## gaseous Ti2(C6H15NSi)2(NMe2)4 in the saturated vapor over solid Ti2(C6H15NSi)2(NMe2)4 (C6H15NSi has SMILES CC[Si]([N-2])(CC)CC), molecular crystal, space group P21/c, 2 formula units per primitive cell
PBE0-D4//rev-vdW-DF2 results
remark: the same calculation in rev-vdW-DF2 missed its lab check on differences between like compounds; melting and decomposition are ignored; this method overstates metal-organics' vapor pressures, on average over tenfold
vapor mole fraction y_i at P_sat = 1 Torr: 1

## the reaction Ti(CH3NCH2)(N(CH3)2)* → Ti(N(CH3)2)* + CH3NCH2* on Si/Ti-terminated C54-TiSi2(131) (axes a < b < c)
r2SCAN+rVV10//rev-vdW-DF2 results
remark: this method puts whole depositions too far uphill
reaction energy relative to isolated adsorbed species, without coadsorbate interactions: 0.96 eV

## cubic AlAs₄In₃ (space group P4̄3m), H in an interstitial position, an ordered alloy
DD-RSH-CAM results
remark: a lower state may be missing; spin-orbit coupling matters here, and is left out; this method missed its lab check
charge-state transition level (1+/1−) referenced to the VBM: 0.92 eV
charge-state transition level (1+/1−) under the CBM: 0.23 eV

## amorphous InGaZnO₄, O atom (bonded to 3 In and 1 Zn at 2.07 to 2.27 Å), defect-free, quenched sample 8
r2SCAN with semicore states results
remark: such values missed their lab check; a learned potential made the glass
oxygen-17 quadrupolar coupling C_Q: 4.20 MHz

## N out-diffusion at the Al-terminated θ-CuAl₂(001) surface, the most weakly bound atom of an adsorbed layer of 9.6 N atoms/nm² (7 per cell), with the others left on the surface, from its most stable site up to 2.15 Å deep to that on the surface
RPBE on rescaled rev-vdW-DF2 geometries results
remark: not checked against measurements; the layer reconstructs the surface, and other reconstructions may be lower; a whole plane shifted sideways, so it may depend on the slab's size; metastable, as a structure with another adatom moved lies lower; a lower route may have been missed
energy barrier for the entire pathway, neglecting zero-point vibrational energy: 0.95 eV

## monoclinic HfO₄Zr (space group Pc), substitutional Sb on the Hf site, polar orthorhombic phase, Hf and Zr in alternate (001) planes, charge -1
r²SCAN results
3-atom average of the O net atomic charge (Bader) at 2.1 Å from the defect center: -1.33 e
Bader effective charge of an individual O atom at a distance of 2.3 Å from the defect center: -1.32 e
Bader effective charge of an individual O atom at a distance of 2.4 Å from the defect center: -1.32 e
2-atom average of the O net atomic charge (Bader) at 2.6 Å from the defect center: -1.31 e
Bader effective charge of an individual O atom at a distance of 3.2 Å from the defect center: -1.33 e
Bader effective charge of an individual Zr atom at a distance of 3.4 Å from the defect center: 2.66 e

## the reaction Mo(N(CH3)2)N* + H* → MoN* + HN(CH3)2* on Mo/N-terminated β-Mo2N(001)
optB88-vdW//rev-vdW-DF2 results
remark: this method puts whole depositions too far uphill
reaction energy relative to isolated adsorbed species, without coadsorbate interactions: 0.75 eV

## clean Ru(0001), C atom (bonded to 2 H and 2 C) of intact adsorbed Si(nPr)Cl3, coverage 0.99 per nm²
r2SCAN+rVV10 results
remark: at best metastable, as a reacted form is lower
d_C-H: 1.10 Å
smallest bond length d(C–C): 1.52 Å
maximum bond distance r_max(C–C): 1.53 Å
Δz above the uppermost heavy atom of the adsorbate-free surface: 3.6 Å

## HCl on the clean wurtzite ZnO(101̄0) surface, coverage 0.75 per nm², reacted: split into Cl (on Zn) and H (on O), 1 Cl-H bond opened
ωB97M-V//r2SCAN+rVV10 results
remark: not checked against measurements
reactive adsorption energy relative to the gas-phase molecule (negative = exothermic): -2.27 eV

## cubic AlP, As in an interstitial position
G0W0 from r2SCAN + r2SCAN relaxation energies results
remark: a lower state may be missing; the guest may have taken a host atom's site; an unsure finite-size correction; not converged with the cell's size; not checked against measurements
charge-state transition level (3+/1+) referenced to the VBM: 0.54 eV

## gaseous In(CF3)3⁺, doublet, cation of: tris(trifluoromethyl)indium
ωB97X-D3(BJ) results
ZPE: 1.117 eV

## rearranged form of amorphous Si3N4 with F and NH, after replacing 0.9 N per nm² by 3 F each, 1.16 nm² cell
r2SCAN+rVV10 results
remark: from a provisional projection; one patch of a glass that a learned potential made
mean ICOHP of the intact Si–N back bonds before modification, for surface Si bonded to 1 F of the added atoms: -7.96 eV
ICOHP_avg,after of retained Si–N back bonds for surface Si coordinated by 1 added F: -8.28 eV

## CoSi(100) slab with one Ru atom substituted at the Si site 3.0 Å below its Co/Si-terminated surface
RPBE on rescaled rev-vdW-DF2 geometries results
remark: the same calculation in rev-vdW-DF2 missed its lab check on pure metals; the clean slab may be magnetic
ΔE_sub (Ru from Ru(s), Si to Si(s)): 2.54 eV

## tetragonal rutile O₂Sn, Mn diffusing interstitially, path: the lowest for long-range travel along one line, charge +3
PBEsol results
remark: the supercell may bias an open shell's anisotropy; not checked against measurements
rate of change of the diffusion barrier with equibiaxial tensile strain in the (001) plane: -42 meV/%
dE_m/dε (uniaxial stress ∥ [100], tensile ε > 0): -8 meV/%

## gaseous CoOCp(CO)
ωB97M-V//ωB97X-D3(BJ) results
remark: a species has a lower, rearranged form
spin multiplicity of the ground state: 3

## gaseous FeBr2, name: iron dibromide
ωB97M-V//ωB97X-D3(BJ) results
Fe 3d character of the vertically ionized orbital: 100 %
r.m.s. radius of the orbital that loses an electron on vertical ionisation: 0.7 Å

## beta-Ga2O3 (space group C2/m), N on O's site next to a vacancy of Ga, charge +3, spin 1/2, on the Ga site with 4 O at a mean 1.84 Å and the O site with 3 Ga at a mean 1.91 Å, about Cs symmetry, nucleus: O with 3 Ga at 1.86 to 1.92 Å, 3.89 Å from the atom with the most spin
r2SCAN on HSE06 geometries results
nuclear quadrupole coupling constant of ¹⁷O: 5.92 MHz
net unpaired spin inside the atomic Voronoi polyhedron: 0.010 electrons

## electron-attachment-induced cleavage of vapor-phase AsCl₂(NCO) into neutral AsCl(NCO) and the atomic chlorine anion
r2SCAN-D4//ωB97X-D3(BJ) results
remark: not checked against measurements
thermochemical threshold at 0 K: -0.38 eV

## isolated W atom on defective free-standing ML 1H-MoS₂ (one V_S, upper S sublayer)
rev-vdW-DF2 on r2SCAN+rVV10 geometries results
remark: not checked against measurements; from below, a trap on the path costs more to leave; assumes that the spin changes freely
penetration barrier from above, relative to the landing site: 2.95 eV
ΔE‡ for upward passage through the sheet, relative to the landing site on the lower face: 2.51 eV

## AlMe2Cl adsorbed on bare rutile GeO2(110), coverage 0.93 per nm², intact
r2SCAN+rVV10 results
remark: at best metastable, as a reacted form is lower in r2SCAN+rVV10
net Bader charge of the adsorbate: 0.24 e
shift in the local vacuum level above the surface upon adsorption: -0.11 eV

## amorphous Al2O3 with 7.2 OH per nm², reaction O-H* + HfCl4 → O-HfCl3* + HCl at a full inhibitor layer of butylphosphonic acid (bound by BuPO3H2 + OH* → PC4H10O3* + H2O; 5.4 per nm²), less one molecule per cell,, 1.11 nm² cell
HSE06-D3(BJ)//r2SCAN+rVV10 results
remark: not checked against measurements; one patch of a glass that a learned potential made; the reference layer relaxed to a lower form; the slab has a lower form
reaction energy including product desorption, relative to the separated reactants: 0.13 eV

## wurtzite AlN (space group P6₃mc), substitutional Gd on the Al site, neutral, 1e20 defects/cm³, averaged over directions
r2SCAN + T-matrix and Boltzmann transport results
remark: this method missed its lab check
phonon thermal conductivity at 300 K with mean free paths limited to 20 nm by boundary scattering: 28.7 W/mK
phonon thermal conductivity at 300 K with mean free paths limited to 100 nm by boundary scattering: 57.7 W/mK
phonon thermal conductivity at 300 K with mean free paths limited to 1000 nm by boundary scattering: 82.8 W/mK

## (010) surface of YF₃, ligand transfer F* + AlCl(CH3)2 → CH3* + AlFCl(CH3), which hands CH3 to a top Y atom (originally bonded to 8 F), 1.66 nm² cell
transition-state theory on rev-vdW-DF2//r2SCAN+rVV10 results
remark: r2SCAN+rVV10 missed its lab check on barriers; a higher saddle may lie on the way; a lower path may exist; the products lie above the transition state
log10 of the rate in s⁻¹ at which a free site reacts over the barrier with the gas at 1 Torr, 250 °C: -2.8
log10 of the rate in s⁻¹ at which a free site reacts over the barrier with the gas at 1 Torr, 350 °C: -2.4
log10 k (k in s⁻¹) at 150 °C, starting from the adsorbed state: -4.9
log10 k (k in s⁻¹) at 250 °C, starting from the adsorbed state: -1.6
log10 k (k in s⁻¹) at 350 °C, starting from the adsorbed state: 0.6

## amorphous phase of In-Ga-Zn-O with 1:1:2 cation stoichiometry, O atom (bonded to 3 In; 3.26 Å from the defect) at an O vacancy (charge 0; the missing O was bonded to 3 In and 1 Zn; nearest metals In at 1.8 Å, Zn at 1.8 Å, In at 2.2 Å, In at 2.9 Å and Zn at 3.7 Å)
HSE06 on r2SCAN geometries results
remark: such values missed their lab check; a learned potential made the glass
oxygen-17 quadrupolar coupling C_Q: 2.41 MHz